Simulation summary

With r²SCAN molecular dynamics, we obtain for the recoil ejection of Br from the surface of surface obtained by adding 4.7 HBr units per nm² to clean Ge(100) with p(2×2) dimer buckling (momentum imparted along the outward normal to the topmost atom, Br, held to the surface by 1 Br-Ge bond, 1.28 nm² surface cell at 0 K) (remark: this method missed its lab check on differences between elements' cohesive energies) a minimum recoil kinetic energy needed to escape the surface of 3.90 eV and a minimum recoil energy for ejection over the removal energy at frozen geometry of 1.18.
With r²SCAN on HSE06 geometries, we obtain for the H–Sc complex (H_i–Sc_Hf) in ordered Hf0.5Zr0.5O2 in Pc (polar orthorhombic phase, Hf and Zr in alternate (001) planes, charge +1, spin 1/2, about C1 symmetry, nucleus: Hf with 7 O at 2.02 to 2.26 Å, 2.26 Å from the atom with the most spin) (remark: the isotropic part lacks core polarization) an A_iso(¹⁷⁷Hf) of -14.6 MHz and an axial part (A∥ − A_iso)/2 of the ¹⁷⁷Hf hyperfine tensor of -0.49 MHz.
Calculations on the aqueous cleavage of the Ta-O bond of TaO(OH)2-OTaO(OH)2 (a cluster model of Ta2O5) by HF2⁻ (1 further explicit water, etchant at 1 mol/L, a path on which the metal first binds the new group) with LC-ωPBE-D3(BJ)/SMD//B3LYP-D4 (remark: this method missed its lab check; the metal has fewer neighbors than in many solids, so may react far more easily than its film; the metal may hold too few waters; with so few waters the barrier may be far off; ωB97M-V's barriers on metals are below measured ones; forms with a further bridge, which can be much lower, were left out) yield a maximum Gibbs energy rise from the reactants or any minimum to a later transition state at 25 °C of 63.0 kJ mol⁻¹ and a log₁₀(k_TST/s⁻¹) per bond (25 °C, [etchant] = 1 M) of 1.8.
With DFT-r2SCAN, we obtain for mode I cleavage on (211) in cubic iron monoaluminide in Pm-3m (cleavage across an interplanar gap of 1.16 Å, exposing Fe and Al atoms on each side) (remark: a lower, probably false magnetic state was set aside) a traction at a rigid opening displacement of 0.15 Å of 20.1 GPa, a traction at a rigid opening displacement of 0.3 Å of 31.3 GPa, a traction at a rigid opening displacement of 0.45 Å of 36.9 GPa, a traction at a rigid opening displacement of 0.6 Å of 38.5 GPa, a traction at a rigid opening displacement of 0.8 Å of 36.8 GPa and a traction at a rigid opening displacement of 1.05 Å of 31.8 GPa.
Calculations on an O vacancy with added H and OH near the interface of GeO2 on Ge(001) (0.4 Å into the amorphous GeO2 from interface 1) with DFT-r2SCAN (remark: one site in one model; this method missed its lab check) yield an equilibrium O-H bond length, charge state 0 of 0.972 Å, a harmonic O–H stretching wavenumber in charge state 0 of 3598 1/cm, an O-H stretching-mode wavenumber including anharmonicity, charge state 0 of 3368 1/cm, a harmonic O-D stretching-mode wavenumber in the 0 charge state of 2619 1/cm and an anharmonic O-D stretching frequency, charge state 0 of 2498 1/cm.
With r²SCAN+rVV10, we obtain for a surface O atom (bonded to 2 Hf, and to Ti of the adsorbate; 0.2 Å above the adsorbate-free surface's top heavy atom) beside reacted TiI4 (split into I3Ti (on Hf and O) and I (on Hf)) on bare, unpassivated (-111) surface of the monoclinic polymorph of HfO2 (surface coverage 0.76 nm⁻²) (remark: other products may be lower) a shortest O–Hf bond length of 2.22 Å, a largest bond length d(O–Hf) of 2.24 Å and a d(O–Ti_ads) of 1.76 Å.
With rev-vdW-DF2, we obtain for the surface reaction CHCCHCHCHC_ads → CCHCHCHCC_ads + H_ads on RuAl(110), Al/Ru termination (remark: this method missed its lab check) an activation energy from the adsorbed reactant of 0.91 eV.
Calculations on the Be–Be complex (BeGa–BeGa) in beta-gallia (charge -1, spin 1/2, on the Ga site with 4 O at a mean 1.84 Å and the Ga site with 4 O at a mean 1.84 Å, about Cs symmetry, nucleus: O with 2 Be at 1.81 Å and 1 Ga at 2.12 Å, with the most spin) with DD-PBE0 on HSE06 geometries yield an a_iso(¹⁷O) of -62.4 MHz, a uniaxial hyperfine constant b of the oxygen-17 nucleus (A∥ = a + 2b) of -134 MHz, a ¹⁷O NQCC of -13.6 MHz and a net spin within the atom's Voronoi cell of 0.896 electrons.
Calculations on Si solute atom at the [001] symmetric tilt Σ5 (210) grain boundary in face-centred cubic Al (areal solute density 1/0.89 nm⁻²) with DFT-r2SCAN (remark: this method missed its lab check) yield a minimum segregation energy over all sites, relative to a substitutional site in bulk Al (negative if bound) of -0.34 eV.
With DFT-PBEsol, we obtain for the band of the O-H stretch of hydrogen-bonded OH bonded to Al and Si (one mode per cell) at the reacting site after the step Al-O-H* + HfCl4 → Al-O-HfCl3* + HCl (earlier: AlMe3 monomer binds at O-H and loses Me as CH4, then H2O replaces the grafted group's Me with OH, releasing CH4 (twice)) on α-cristobalite SiO2(101) with 4.9 single silanols per nm² (1.6 nm² cell) (remark: such values missed their lab check in r2SCAN+rVV10; the product may have lower forms) a harmonic wavenumber of 2865 1/cm.
Calculations on the protolytic equilibrium [Fe(C10H13N2O8)(H2O)] ⇌ [Fe(C10H12N2O8)(H2O)]⁻ + H⁺ in aqueous medium (ligand, in any protonation state: ethylenediaminetetraacetate) with PBE0-D3(BJ)/SMD//B3LYP-D4 with no outer waters and a literature proton hydration energy (remark: the same calculation in ωB97M-V/SMD missed its lab check; the method's mean absolute error on like measurements is 4.1 log units) yield an ionisation constant pKa at 25 °C of -0.6.
Calculations on S on N's site next to Ti on Al's site in wurtzite AlN in P63mc (charge 0, spin 1, about C3v symmetry, nucleus: Al with 4 N at 1.89 to 1.93 Å, 4.35 Å from the atom with the most spin) with r²SCAN on HSE06 geometries (remark: the isotropic part lacks core polarization) yield an a_iso(²⁷Al) of -1.65 MHz and a ²⁷Al dipolar hyperfine coupling b (A∥ = a_iso + 2b) of -0.01 MHz.